Computed values

## tetragonal Mo2K3OBr10 in I4/mmm
PBE results
remark: doubtful
electronic density of states near the Fermi level (within about 0.4 eV): 0.278 states/eV per atom
near-EF spin polarization: 85.88 %

## trigonal PbSi5C3Ge3 in P3m1, uniaxial strain ε = +1.5% along [1-100]
PBE results
electronic density of states near the Fermi level (within about 0.4 eV): 0.101 states/eV per atom

## monoclinic Sn2Si4CGe5 in Cm
PBE results
electronic density of states near the Fermi level (within about 0.4 eV): 0.135 states/eV per atom

## monoclinic NiPt3Ge2Si2 in Pm, uniaxial strain ε = -1.2% along [001]
PBEsol results
electronic density of states near the Fermi level (within about 0.4 eV): 0.281 states/eV per atom
strain energy Es: 0.981 meV/atom
uniaxial stress (tension positive): -1.849 GPa